Calculated properties

4H-silicon carbide, Mn_Si, 4H polytype, quasi-cubic (k) Si site, charge -2, 5 unpaired electrons, no free-carrier scattering, 1e20 defects/cm³, 300 K, relaxation-time approximation by r²SCAN + T-matrix and Boltzmann transport (remark: this method missed its lab check on dopants that give free carriers; the defect's scattering is probably a little low; leaves out scattering by the defect's spin or reorientation) => phonon frequency at 50% cumulative lattice thermal conductivity 2.6 THz, Λ_ph at 50% cumulative κ_ph 1700 nm
cyclo[CH2CH2CHCHCH2CHCHCH]* on Rh(211) by r²SCAN+rVV10//rev-vdW-DF2 (remark: the same calculation in rev-vdW-DF2 missed its lab check; the slab's lower magnetic state isn't used) => ΔE_form (ref. CH4(g) and H2(g)) 6.23 eV
CO on clean NiSi(010) (Pnma setting, b the shortest axis), coverage 0.89 × 10¹⁴ cm⁻², molecular state by r²SCAN+rVV10 (remark: the thin slab distorts; the surface is metastable, as it has a lower form) => shortest bond from adsorbate C to surface Ni 1.79 angstrom, maximum change in C–O bond length upon adsorption 0.015 angstrom
amorphous SiO2 with 4.1 OH per nm², inhibitor layer of trimethoxy(phenyl)silane (bound by SiPh(OMe)3 + H* → SiC8H11O2* + CH4O), 1.45 nm² cell by HSE06-D3(BJ)//r²SCAN+rVV10 (remark: r2SCAN+rVV10 missed its lab check on layers' densities and losses; one patch of a glass that a learned potential made; the slab has a lower form; this layer may not form) => reaction energy per added molecule from 0 to 0.7 per nm² -1.12 eV, reaction energy per added molecule from 0.7 to 1.4 per nm² -0.81 eV, reaction energy per added molecule from 1.4 to 2.1 per nm² -0.80 eV, reaction energy per added molecule from 2.1 to 2.8 per nm² -0.24 eV